DFT results

We ran PBEsol on Co substituting for Pd in ThCr2Si2-type BaPd2As2 (1 out of 10) and found that its lattice constant a is 4.423 Å, its lattice constant c is 10.46 Å, its mean distance from the doped site to its 4 nearest neighbours is 2.365 Å and its change in volume per atom is -0.503 %.
When a hexagonal cadmium telluride(10-10) slab (film 16.2 angstroms in thickness) is calculated with PET-OMat-S+D3(BJ) (machine-learned potential), the surface energy is 0.33 J/m².
We ran PBE on a NaCl-type sodium hydride(001) slab (film 7.2 angstroms in thickness) and found that its electron affinity is 0.96 eV.
When a (10-10)-oriented film of GaAl5N6 (approximately 9 Å in thickness, {11-20}-oriented in the parent hexagonal frame, scandium in place of the outermost aluminum) is calculated with LDA, the electron affinity is 2.04 eV.